DFT results

formula & symmetry & theory & result \\
\hline
LaMgInSn & Pmmm, No. 47 & r²SCAN & width of the hyperbolic region 0.00 eV; average imaginary part of the interband relative permittivity (800–2500 nm) 33 \\
SrRh2As2 & P21/c & r²SCAN & bulk resistivity times mean free path along the axis where the product is largest 63.7 ×10⁻¹⁶ Ω m² \\